First-principles data

With LDA, we obtain for SrClF (strontium fluoride chloride) (No. 216) (remark: doubtful: the cell and its end members may not have kept one structure) an energy of mixing from SrF2 and SrCl2 in the Fm-3m structure of 215.7 meV/atom.